{"compound": "breaking of the Si-N bond by H₂F₃⁻(aq) in SiN_x modeled as the cluster Si(OH)₂F-NHSiH₃", "system": "3 further explicit waters, etchant at 1 mol/L, associative path", "method": "PBE0-D3(BJ)/SMD//B3LYP-D4", "remark": "this method missed its lab check; the change with temperature is unreliable; ωB97M-V's Si-N barriers are far below those from measured etch rates", "log10 of the Eyring rate constant per bond (s⁻¹) at 80 °C and 1 M etchant": 4.1}
{"compound": "bond-switching model of amorphous SiO₂ at normal density", "system": "one Cl2 molecule, at one cell's bottleneck, in a ring of 8 Si and 8 O atoms, centred 2.41 Å from the nearest atom of the undisturbed glass, closest contact Cl to O 2.65 Å", "method": "r²SCAN+rVV10", "remark": "not checked against measurements; the glass is a bond-switching model", "activation energy of permeability (peak of the lowest-barrier path across the glass, gas-phase reference) [eV]": 1.57, "activation energy for diffusion, from the most stable site to the top of the easiest path through the glass [eV]": 1.83, "ZPE correction to the permeation barrier [eV]": 0.05}
{"compound": "non-crystalline In-Zn oxide of metal composition In:Zn = 1:3", "system": "In atom (with a share of the trapped electrons; neighbours O at 2.19, 2.24, 2.24 and 2.34 Å; nearest metal Zn at 2.78 Å; 2.46 Å from the defect) at interstitial H (charge -1; as a hydroxyl; nearest metals In at 2.5 Å, Zn at 2.5 Å, Zn at 2.6 Å, Zn at 2.6 Å and Zn at 2.7 Å)", "method": "r²SCAN", "remark": "not checked against measurements; a learned potential made the glass; it may ionize in a larger cell; metals trap two of the electrons, and in HSE06 such forms are almost never as stable as charge +1; includes a lasting rearrangement of the glass; without the cell's charged background, about 0.2 eV higher per unit of positive charge; with the core hole its sign may differ", "initial-state chemical shift of the In 1s binding energy from its mean in the defect-free film [eV]": 0.26, "initial-state In 1s core-level shift (CLS) from the same atom's binding energy in the pristine structure [eV]": 0.26}
{"compound": "YAG (YAG)", "space_group": "Ia3̄d", "system": "P substituting for O", "method": "r²SCAN", "QTAIM charge of the P atom with the defect in the +7 charge state [e]": 3.88}
{"compound": "non-crystalline Ga-Zn oxide of metal composition Ga:Zn = 1:5", "system": "Zn atom (bonded to 4 O; 2.55 Å from the defect) at interstitial H (charge +1; as a hydroxyl; nearest metals Zn at 2.5 Å, Zn at 2.5 Å, Zn at 2.6 Å, Zn at 2.8 Å and Zn at 2.9 Å)", "method": "r²SCAN", "remark": "not checked against measurements; a learned potential made the glass; includes a lasting rearrangement of the glass; without the cell's charged background, about 0.2 eV higher per unit of positive charge; with the core hole its sign may differ", "initial-state chemical shift of the Zn 1s binding energy from its mean in the defect-free film [eV]": 0.08, "initial-state Zn 1s core-level shift (CLS) from the same atom's binding energy in the pristine structure [eV]": 0.04}
{"compound": "Cu replacing Al at the coincidence heterointerface of NiAl(110) and the Ta-terminated (0001) face of WC-prototype TaN", "system": "one solute atom per 1.51 nm², matched at 13:20 surface cells, rotated by 16.1°, TaN strained by 1.5% and -0.6%", "method": "GGA-PBEsol", "remark": "not checked against measurements; an idealized interface, with no sites tried inside the TaN", "E_seg,min (from a substitutional site in bulk NiAl, negative if bound) [eV]": -0.53}
{"compound": "reaction Si₂Cl₆* → SiCl₂SiCl₃* + Cl* on Ni/Si-terminated NiSi(111) with 1.9 dmap (1-dimethylamino-2-propoxide) per nm² preadsorbed", "system": "1.54 nm² cell, dmap: 1-dimethylamino-2-propoxide", "method": "r²SCAN+rVV10//rev-vdW-DF2", "remark": "the same calculation in rev-vdW-DF2 missed its lab check on clean surfaces' barriers; the layer has a lower arrangement that the search missed; the saddle is mainly another motion than the bond's breaking; the clean surface's cell may differ in width", "ΔΔE_TS (covered − clean, each vs. gas phase) [eV]": 0.00}
{"compound": "amorphous phase of In-Ga-Zn-O with 5:1:3 cation stoichiometry", "system": "H on metal at an O vacancy holding one H (charge -1; with two electrons trapped on metals)", "method": "LAK on r²SCAN geometries", "remark": "such values missed their lab check, which had only other elements; a learned potential made the glass; most sites may ionize in a larger cell; most sites are probably less stable than at charge +1", "absolute ²H quadrupole coupling constant C_Q, averaged over 18 sites [MHz]": 0.058, "minimum magnitude of the ²H quadrupolar coupling constant C_Q over 18 sites [MHz]": 0.036, "maximum magnitude of the ²H quadrupolar coupling constant C_Q over 18 sites [MHz]": 0.088, "1σ dispersion in the magnitude of C_Q (e²qQ/h) for ²H over 18 sites [MHz]": 0.016, "²H NQCC magnitude abs(C_Q), averaged over the 7 sites where it is bonded to 1 In and 1 Zn [MHz]": 0.048, "magnitude of the ²H quadrupole coupling constant C_Q (e²qQ/h), mean of 4 sites bonded to 2 Zn [MHz]": 0.069}
{"compound": "reaction Cu(Me-amd)* → Cu* + Me-amd* on Al-terminated θ-CuAl2(001) precovered with 6.8 CH3 per nm²", "system": "1.46 nm² cell, Me-amd: N,N'-dimethylacetamidinate", "method": "optB88-vdW//rev-vdW-DF2", "remark": "the same calculation in rev-vdW-DF2 missed its lab check on clean surfaces' barriers; the saddle has no imaginary mode on a rigid slab; the surface itself rearranges; the layer rearranges into a higher form than its reference, and a lower one may exist", "transition-state energy relative to the gas-phase reactant [eV]": -3.39}
{"compound": "bare bixbyite In2O3(111)", "system": "ligand transfer O* + COF2 → O-COF* + F*, which hands F to a top In atom (originally bonded to 5 O), 1.78 nm² cell", "method": "r²SCAN+rVV10", "remark": "not checked against measurements; a barrierless path may exist; a higher saddle may lie on the way; the saddle covers only a later part of the step; the saddle covers only part of the step", "barrier height for the reverse reaction [eV]": 0.01}
{"compound": "bare (111)-oriented gold surface", "system": "ordered monolayer of the alcohol C8H18O (R-OH → RO* + ½ H2, R = octyl), 3.92 molecules per nm², 2 per cell", "method": "rev-vdW-DF2", "remark": "this kind of calculation missed its lab check; such tilts were far too large; without the herringbone reconstruction", "average angle between the molecular tails and the surface normal [deg]": 48.5}
{"compound": "fifth transition state in the aqueous cleavage of the Si-N bond of Si(NH2)2(OH)-N(SiH3)2 (a cluster model of silicon nitride) by two HF", "system": "3 further explicit waters, etchant at 1 mol/L, its parts already together, associative path; at this point: H transfer", "method": "B3LYP-D4/C-PCM", "r(Si–N_leaving) [Å]": 2.033, "absolute value of the imaginary frequency [cm-1]": 957}
{"compound": "reaction Rh(EtCp)(chd)* + O* → Rh(chd)* + cyclo[C(CH2CH3)CH(O)CHCHCH]* on Rh(100)", "system": "chd: 1,3-cyclohexadiene", "method": "harmonic transition-state theory on RPBE//rev-vdW-DF2", "remark": "the path may rise further; only an estimate, as no saddle converged", "common logarithm of the rate constant of the forward reaction in s⁻¹ per site, at 200 °C and unit coverages": 8.1, "common logarithm of the rate constant of the forward reaction in s⁻¹ per site, at 300 °C and unit coverages": 8.9, "common logarithm of the rate constant of the forward reaction in s⁻¹ per site, at 400 °C and unit coverages": 9.5, "300 °C reverse rate constant per site at unit coverages, log10(k/s⁻¹)": 1.0}
{"compound": "m-hafnium oxide", "system": "Lu substituting for Hf complexed with Sn substituting for Hf, charge +1, spin 1, about C1 symmetry, nucleus: O with 3 Hf at 2.05 to 2.21 Å, 2.58 Å from the atom with the most spin", "method": "HSE", "smallest-magnitude principal value of the ¹⁷O hyperfine tensor [MHz]": -0.37, "oxygen-17 hyperfine interaction tensor eigenvalue with the middle absolute value [MHz]": -0.67, "oxygen-17 hyperfine interaction tensor eigenvalue farthest from zero [MHz]": -25.9, "core-polarisation term of the isotropic ¹⁷O HFCC [MHz]": 7.16}
{"compound": "hexagonal lanthanum oxide", "space_group": "P3̄m1", "system": "Al substituting for La complexed with F substituting for O, charge 0, spin 1/2, on the O site with 6 La at a mean 2.73 Å, about C1 symmetry, nucleus: La with 7 O at 2.33 to 2.74 Å, 3.86 Å from the atom with the most spin", "method": "HSE", "remark": "the cell is far too small for this state; the isotropic part lacks core polarization", "principal ¹³⁹La hyperfine coupling of smallest magnitude [MHz]": 21.4, "¹³⁹La A-tensor principal component (intermediate in magnitude) [MHz]": 22.3, "largest-magnitude principal value of the ¹³⁹La hyperfine tensor [MHz]": 22.5}
{"compound": "wet-chemical oxidation of the Ge-Ge bond in a Ge(GeH₃)₂(OH)-GeH₃ cluster representing germanium by aqueous ClO⁻", "system": "3 further explicit waters, etchant at 1 mol/L, one-step oxidation", "method": "ωB97M-V/C-PCM//B3LYP-D4", "remark": "this method missed its lab check; the change with temperature is unreliable; only the oxidant's O transfer was searched, and its Cl transfer may be much faster; ωB97M-V's barriers for Ge and SiGe are far above those from measured etch rates", "log10 of the Eyring rate constant per bond (s⁻¹) at 80 °C and 1 M etchant": -1.2}
{"compound": "surface formed when 8.5 Cl atoms per nm² are added to clean Si(100) with p(2×2) dimer buckling", "system": "recoil ejection of Cl from the surface, kick along the outward normal to the Cl atom, which has 1 Cl-Si bond to the surface and is outermost, 1.18 nm² cell at 0 K, one trajectory after a recoil of 4.509 eV, the departing fragment being the kicked atoms with any ligands that hung on them, less any that have broken away", "method": "r²SCAN molecular dynamics", "remark": "may be off, as the trajectory didn't conserve energy well", "maximum force holding the departing fragment back [eV/Å]": 2.81, "Δz at F_max for the departing fragment [Å]": 1.90}
{"compound": "cubic calcium fluoride", "system": "Cl in an interstitial position", "method": "HSE", "remark": "a lower state may be missing; the guest may have taken a host atom's site; a further charge may be stable; the carriers may be the host's own; a charge may not be stable; this method missed its lab check", "highest thermodynamically stable charge state [e]": 3}
{"compound": "iridium", "space_group": "Fm3̄m", "system": "(111) cleavage through a layer of substitutional Al on Ir sites, 3.91 Al per nm² or 1 per 4 primitive cells of the plane, neutral cell, cut between atomic planes 2.22 Å apart", "method": "PBEsol on rescaled r²SCAN geometries", "remark": "not checked against measurements", "ideal work of separation to form two relaxed surfaces [J m⁻²]": 5.24}
{"compound": "gaseous Et2S2", "system": "name: diethyl disulfide", "method": "binary-encounter-Bethe (BEB) theory on G0W0 levels//ωB97X-D3(BJ)", "remark": "this method missed its lab check", "peak total electron-impact ionisation cross-section [Å²]": 20.2}
{"compound": "ordered Hf₀.₅Zr₀.₅O₂", "space_group": "Pc", "system": "Al substituting for Zr complexed with H in an interstitial position, polar orthorhombic phase, Hf and Zr in alternate (001) planes, charge +1, spin 1/2, about C1 symmetry, nucleus: Zr with 7 O at 2.04 to 2.25 Å, 2.04 Å from the atom with the most spin", "method": "HSE", "remark": "a lower, rearranged state exists; the isotropic part is numerically unsure by about 3 MHz; the isotropic part lacks core polarization", "⁹¹Zr principal hyperfine coupling constant of smallest magnitude [MHz]": 13.1, "⁹¹Zr hyperfine interaction tensor eigenvalue of second-largest magnitude [MHz]": 14.0, "largest-magnitude principal value of the ⁹¹Zr hyperfine tensor [MHz]": 15.5}
{"compound": "(0001) surface of β-Si₃N₄ bearing 6.0 OH and 6.0 NH per nm²", "system": "one impact of a neutral 50 eV Ar atom, incident along the normal, aimed at a point 0.1 Å from the highest Si atom, on a line that passes 0.96 Å from O 1.2 Å above the top and 1.84 Å from H 1.1 Å above the top, slab at 0 K, depths below the host's highest atom, negative above it", "method": "r²SCAN molecular dynamics", "remark": "one trajectory, not a mean", "E_k(projectile) at t = 0.8 fs [eV]": 50.01, "E_k(projectile) at t = 5 fs [eV]": 49.85, "E_k(projectile) at t = 9.2 fs [eV]": 48.43, "E_k(projectile) at t = 13.4 fs [eV]": 41.52, "E_k(projectile) at t = 18.9 fs [eV]": 28.69, "E_k(projectile) at t = 25.7 fs [eV]": 11.26}
{"compound": "amorphous InGaZnO₄ quenched at 270 K/ps", "system": "O atom (bonded to 1 In, 2 Ga and 1 Zn; 2.83 Å from the defect) at an O vacancy with one H 3.6 Å away (charge -1; as H on metal; the missing O was bonded to 2 In and 1 Ga; the metals nearest to the vacant site are Zn at 1.5 Å, In at 1.9 Å, Zn at 2.1 Å, Zn at 2.6 Å and Ga at 3.0 Å)", "method": "r²SCAN", "remark": "not checked against measurements; a learned potential made the glass; metals trap two of the electrons, and in HSE06 such forms are almost never as stable as charge +1; includes a lasting rearrangement of the glass; without the cell's charged background, about 0.2 eV higher per unit of positive charge; with the core hole its sign may differ", "initial-state chemical shift of the O 1s binding energy from its mean in the defect-free film [eV]": 0.60, "initial-state O 1s core-level shift (CLS) from the same atom's binding energy in the pristine structure [eV]": -0.07}
{"compound": "Cl substituting for Al at the Σ3 (112)[1-10] symmetric tilt grain boundary in CsCl-type IrAl", "system": "substituting on the most compressed Al site, one solute atom per 0.88 nm²", "method": "r²SCAN", "remark": "not checked against measurements", "bulk-to-segregation-site energy difference for the solute, substitutional in bulk IrAl as reference (negative = exothermic segregation) [eV]": -0.01}
{"compound": "free-standing HfO₂ slab (parent phase: polar orthorhombic Pca21, orientation: (111), cation layers: 6)", "system": "polar axis c, with 1 × (OH⁻ added on the positive face and H⁺ added on the negative face), doped with 2 La for Hf and 1 O vacancy per 45 Å² cell, dopants in the outermost cation layer at the polarization's negative face", "method": "one-shot HSE06 on r²SCAN+rVV10 orbitals and geometries", "remark": "not checked against measurements; includes a lasting rearrangement of the host; sensitive to the arrangement of H; the k-mesh can miss a band edge", "ionization energy at the positive polar face [eV]": 7.28, "IP on the negative side of the polarization [eV]": 6.05, "E_ea (positively polarised face) [eV]": 2.06, "electron affinity (negative polarization face) [eV]": 0.84, "theoretical energy band gap (counting any surface states) [eV]": 5.22}
{"compound": "clean InP(110)", "system": "reaction AsH2C(CH3)3(g) → AsHC(CH3)3* + H* (dissociative adsorption; AsHC(CH3)3 goes to the In atom and H to the P atom) at two top atoms that face each other across a trough (bare In and bare P), 1.47 nm² cell", "method": "r²SCAN+rVV10", "outward dipole change Δμ per cell (TS − initial surface) [e Å]": 0.38, "change in the cell's outward dipole with the products adsorbed, from the surface before the step [e Å]": 0.13}
{"compound": "tungsten", "space_group": "Pm3̄n", "system": "Rh diffusing by the vacancy mechanism, on W's site, paired with a vacancy of W", "method": "optB86b-vdW on r²SCAN geometries", "remark": "the same calculation in r2SCAN missed its lab check on differences between solutes", "intrinsic diffusion activation energy (equilibrium vacancies) [eV]": 6.48, "activation energy of diffusion at a fixed vacancy concentration [eV]": 2.87}
{"compound": "amorphous In-Zn oxide (In:Zn = 1:2)", "system": "O atom (bonded to 2 In and 2 Zn; 3.04 Å from the defect) at an O vacancy with one H 2.4 Å away (charge -1; as H on metal; the missing O was bonded to 2 In and 2 Zn; the metals nearest to the vacant site are In at 1.8 Å, Zn at 2.2 Å, In at 2.4 Å, Zn at 2.4 Å and Zn at 3.5 Å)", "method": "HSE06 on r²SCAN geometries", "remark": "such values missed their lab check; a learned potential made the glass; it may ionize in a larger cell; metals trap two of the electrons, and in HSE06 such forms are almost never as stable as charge +1", "C_Q(¹⁷O) [MHz]": 2.05}
{"compound": "aqueous-phase Si-O bond-breaking reaction between the HF₂⁻ anion and Si(OH)₃-OH", "system": "4 further explicit waters, etchant at 1 mol/L, associative path", "method": "r²SCAN-D4/SMD//B3LYP-D4", "remark": "this method missed its lab check", "ΔG‡ at 25 °C (maximum rise in G from the reactants or any prior minimum) [kJ/mol]": 41.2, "log10 of the Eyring rate constant per bond (s⁻¹) at 25 °C and 1 M etchant": 5.6}
{"compound": "bare TiSi₂ (001) substrate (C54 phase)", "system": "surface Ti atom (bonded to 8 Si, and to Cl and Mo of the adsorbate; level with the adsorbate-free surface's top heavy atom; one of 2 alike) beside intact adsorbed MoCl5, coverage 0.64 per nm²", "method": "PBEsol ΔSCF on r²SCAN+rVV10 geometries", "remark": "its lab check passed, but had no case like this; the thin slab distorts; the surface is metastable, as it has a lower form; at best metastable, as a reacted form is lower", "XPS chemical shift of Ti 2p3/2 from the substrate component [eV]": 0.63}
{"compound": "product complex of the gas-phase ligand exchange Rh(hfac)(CO)2 + Al(CH3)2Cl → RhCl(CO)2 + Al(hfac)(CH3)2", "system": "singlet; hfac: hexafluoroacetylacetonate", "method": "ωB97X-D3(BJ)", "ΔS(298 K, 1 bar) relative to separated reactants [J/(mol K)]": -193.7, "Rh–Al bond length (additional bond between the reactants) [Å]": 2.50, "MBO(Rh–Al) for the additional bond between reactants 1 and 2": 0.35, "Rh–C bond length (additional bond between the reactants) [Å]": 2.12, "MBO(Rh–C) for the additional bond between reactants 1 and 2": 0.74, "net Hirshfeld charge on the first reactant moiety [e]": 0.08}
{"compound": "wurtzite gallium nitride", "space_group": "P6₃mc", "system": "Al substituting for Ga complexed with Ca substituting for Ga, charge 0, spin 1/2, about C1 symmetry, nucleus: Ca with 4 N at 2.20 to 2.26 Å, part of the defect, 2.26 Å from the atom with the most spin", "method": "r²SCAN on HSE06 geometries", "remark": "the isotropic part lacks core polarization", "isotropic ⁴³Ca hyperfine coupling a [MHz]": -1.42, "anisotropic ⁴³Ca hyperfine constant b (A∥ = a + 2b) [MHz]": -6.35}